First-principles data

Ag3InF6 (P42/mcm, No. 132) by r2SCAN => electronic permittivity by r2SCAN 3.17